Formula  System  Functional  Remark  Result
amorphous InGaZnO4 of low density (5.24 g/cm³)  Ga atom (bonded to 4 O; to 5 O without the defect; 2.01 Å from the defect) at an O vacancy (charge +2; the missing O was bonded to 1 In, 2 Ga and 1 Zn; nearest metals Ga at 1.9 Å, Ga at 2.0 Å, Zn at 2.1 Å, In at 2.5 Å and Zn at 3.7 Å)  r²SCAN  such values missed their lab check; a learned potential made the glass; includes a lasting rearrangement of the glass  quadrupole coupling C_Q of ⁷¹Ga 23.2 MHz; field-gradient asymmetry η 0.25
YCp3 adsorbed on α-cristobalite SiO2(101) with 4.9 single silanols per nm²  coverage 0.61 per nm², intact  r2SCAN+rVV10  -  deformation energy of the surface 0.21 eV; deformation energy of the adsorbate 0.20 eV; interaction energy of the deformed adsorbate and surface -1.89 eV; nonlocal dispersion term of the adsorption energy -0.59 eV
reaction RuH2(PF3)4(g) + 1/8 chd(g) → Ru(s) + 4 PF3(g) + 3/4 CH4(g)  chd: 1,3-cyclohexadiene  ωB97M-V with measured sublimation enthalpies  this method missed its lab check  reaction enthalpy at 298 K 1.15 eV